Computed values

transition-state theory on ωB97M-V//r²SCAN+rVV10 predicts that the reaction EtOH → OEt* + H* (by O-H scission, opening one of the surface's Si-O bonds; EtOH = ethanol) on amorphous SiO2 surface bearing 4.1 OH groups per nm² (1.45 nm² cell, gas at 10 Pa) (remark: r2SCAN+rVV10 missed its lab check on sticking probabilities; a lower path may exist; one patch of a glass that a learned potential made; the slab has a lower form; with estimated vibrations) has a common logarithm of the forward reaction rate coefficient (per second, from the adsorbed state) at 250 °C of 0.0.

transition-state theory on optB88-vdW//r²SCAN+rVV10 gives the reaction O-H* + MoCl5 → O-MoCl4* + HCl at a full inhibitor layer of hexanethiol (bound by HexSH + OH* → C6H13S* + H2O; 4.5 per nm²) on amorphous Al2O3 surface bearing 7.2 OH groups per nm² (1.11 nm² cell, gas at 10 Pa) (remark: not checked against measurements; from a constrained structure, not a true saddle; one patch of a glass that a learned potential made; the slab has a lower form; with estimated vibrations) a common logarithm of the forward reaction rate coefficient (per second, from the adsorbed state) at 400 °C of -6.3.

transition-state theory on ωB97M-V//r²SCAN+rVV10 predicts that the reaction [C5H5N]H* + HfCl4 → [C5H5N]HfCl3* + HCl at a full inhibitor layer of pyridine (bound by pyridine + H* → C5H6N*; 1.4 per nm²) on amorphous TiO2 with 4.1 OH per nm² (1.46 nm² cell, gas at 10 Pa) (remark: not checked against measurements; a lower path may exist; an unconfirmed saddle; one patch of a glass that a learned potential made; the reference layer relaxed to a lower form; with estimated vibrations) has a common logarithm of the forward reaction rate coefficient (per second, from the adsorbed state) at 250 °C of -3.5.

transition-state theory on rev-vdW-DF2//r²SCAN+rVV10 predicts that the reaction [C4H10O3P]H* + RuCp2 → [C4H10O3P]Ru(C5H5)* + CpH (RuCp2 = bis(cyclopentadienyl)ruthenium) at a full inhibitor layer of butylphosphonic acid (bound by BuPO3H2 → PC4H10O3* + ½ H2; 5.7 per nm²) on bare Ru(0001) slab (1.57 nm² cell, gas at 10 Pa) (remark: not checked against measurements; from a constrained structure, not a true saddle; the reference layer relaxed to a lower form; with estimated vibrations) has a common logarithm of the forward reaction rate coefficient (per second, from the adsorbed state) at 250 °C of -63.0.

transition-state theory on optB88-vdW//r²SCAN+rVV10 predicts that the reaction Ta(NtBu)(NMe2)3 → Ta(NtBu)(NMe2)2* + NMe2* (Ta(NtBu)(NMe2)3 = (tert-butylimido)tris(dimethylamido)tantalum) at a full inhibitor layer of butanethiol (bound by BuSH → C4H9* + S* + ½ H2; 2.7 per nm²) on bare W(110) slab (1.48 nm² cell, gas at 10 Pa) (remark: not checked against measurements; the inhibitors move aside, over an unknown barrier; with estimated vibrations) has a common logarithm of the forward reaction rate coefficient (per second, from the adsorbed state) at 250 °C of 0.1.

transition-state theory on optB88-vdW//r²SCAN+rVV10 predicts that the reaction N-H* + SiH2(NEt2)2 → N-SiH(NEt2)2* + H2 (SiH2(NEt2)2 = bis(diethylamino)silane) on amorphous Si3N4 with 4.3 NH2 and 4.3 NH per 100 Å² of surface (2.33 nm² cell, gas at 10 Pa) (remark: r2SCAN+rVV10 missed its lab check on sticking probabilities; its edge-sharing tetrahedra may be unusually reactive; one patch of a glass that a learned potential made; the slab has a lower form; with estimated vibrations) has a common logarithm of the forward reaction rate coefficient (per second, from the adsorbed state) at 250 °C of -2.1.

transition-state theory on ωB97M-V//r²SCAN+rVV10 predicts that the reaction [C2H5O]* + Ru(tmm)(CO)3 → [C2H5O]Ru(tmm)(CO)2* + CO (Ru(tmm)(CO)3 = tricarbonyl(trimethylenemethane)ruthenium) at a full inhibitor layer of ethanol (bound by EtOH + OH* → C2H5O* + H2O; 5.9 per nm²), less one molecule per cell, on amorphous HfO2 surface bearing 6.7 OH groups per nm² (1.19 nm² cell, gas at 10 Pa) (remark: not checked against measurements; a higher saddle may lie on the way; from a constrained structure, not a true saddle; one patch of a glass that a learned potential made; the constraint may raise the top; with estimated vibrations) has a common logarithm of the forward reaction rate coefficient (per second, from the adsorbed state) at 250 °C of -17.3.

transition-state theory on ωB97M-V//r²SCAN+rVV10 gives the reaction Si-H* + Hf(MeCp)2Me(OMe) → Si-Me* + HfH(MeCp)2(OMe) (Hf(MeCp)2Me(OMe) = methoxo(methyl)bis(methylcyclopentadienyl)hafnium) on Si(100)-(2×1), with one H on each dimer atom (1.18 nm² cell, gas at 10 Pa) (remark: r2SCAN+rVV10 missed its lab check on sticking probabilities; with estimated vibrations) a common logarithm of the forward reaction rate coefficient (per second, from the adsorbed state) at 250 °C of -2.2.

transition-state theory on rev-vdW-DF2//r²SCAN+rVV10 gives the reaction HfCp(NMe2)3 → Hf(C5H5)(NMe2)2* + NMe2* (HfCp(NMe2)3 = (cyclopentadienyl)tris(dimethylamido)hafnium) at a full inhibitor layer of 1-hexyne (bound by BuCCH → C6H9* + ½ H2; 6.1 per nm²) on bare Cu(111) slab (1.48 nm² cell, gas at 10 Pa) (remark: not checked against measurements; a surface atom is drawn up, over an unknown barrier; from a constrained structure, not a true saddle; its electronic state is in doubt; with estimated vibrations) a common logarithm of the forward reaction rate coefficient (per second, from the adsorbed state) at 250 °C of -30.2.